At the LAK on r²SCAN geometries level, a Zn atom (bonded to 5 O; 3.60 Å from the defect) at interstitial H (charge -1; as H on metal; nearest metals Zn at 1.8 Å, In at 2.0 Å, In at 2.4 Å, Ga at 2.7 Å and Ga at 2.7 Å) in a-InGaZnO4 model prepared by cooling at 3 K/ps (remark: such values missed their lab check; a learned potential made the glass; usually not the lowest form at this charge) shows a zinc-67 quadrupolar coupling C_Q of -17.2 MHz.